DFT results

The Pt_Ni–O_Ni pair (with O off-center) in NiSi (nickel monosilicide) in Pnma (MnP type, 96-site supercell, r = 2.98 Å (lattice-site distance 3.85 Å), 2 common host neighbours, O has 3 Si nearest neighbours) was studied in DFT (r2SCAN), where its closest O-Si contact equals 1.73 Å and its O off-site displacement equals 1.08 Å.